* MgY3Sc3Se8 (space group R-3m), H_i^{0} defect, 30-atom cell, μ_i = μ_i(pure element): r²SCAN formation energy 0.3 eV